Simulation summary

the reaction CH3CH2OH* → CH2CH2OH* + H* on Ir(111) precovered with 2.5 Me-amd per nm², 1.61 nm² cell, Me-amd: N,N'-dimethylacetamidinate by r2SCAN+rVV10//rev-vdW-DF2 (remark: not checked against measurements) -> reaction energy with each species adsorbed separately -0.06 eV
otherwise H-covered 3C-SiC(001)-2×1, reaction N2(g) → N2* (addition to dangling bonds; one N atom bonds to each site) at the two atoms of one dimer (bare Si and bare Si), 1.52 nm² cell by HSE06-D3(BJ)//r2SCAN+rVV10 (remark: r2SCAN+rVV10 missed its lab check on barriers; no saddle was found) -> activation barrier relative to the adsorbed state 0.60 eV, overall energy barrier (largest rise from any state to a later one) 0.60 eV
diffusive transport of tungsten in the bulk of rhodium by RPBE (remark: the same calculation in r2SCAN missed its lab check) -> migration energy of the W–vacancy pair on Rh sites 2.28 eV
vitreous La2Si2O7, reaction Si-O + NH3 → Si-NH2 + H-O of one molecule with one Si-O bond, one 1.62 Å Si–O bond chosen for a low transition state, attacked Si bonded to 4 O, leaving O bonded to 1 Si and 2 La at 85° and 125° to the bond, in the product by r2SCAN+rVV10 (remark: a learned potential made the glass; other bonds change too) -> distance between the attacked Si and the leaving O 3.12 angstrom, separation between the Si under attack and the incoming molecule's N 1.72 angstrom, N–H distance (N from the molecule, H the transferred atom) 3.15 angstrom, distance between the leaving O and the transferred H 0.97 angstrom